DFT results

LAK gives Ta3V3N4 in #99 (remark: doubtful: it includes the strain energy of another functional's geometry) an energy of formation of -0.98 eV per atom.